Within LAK, Pb3Ti2O7 [I4/mmm, #139] (lattice fixed to that of Pb3Zr2O7) is found to have an electron effective mass of 0.95 m_e.